Calculated properties

Compound & Symmetry & Functional & Near-Fermi-level density of states (DOS, window half-width ≈ 0.4 eV) [states/eV per atom] \\
\hline
Ag2CuSn & Pm & DFT-LDA & 0.264 \\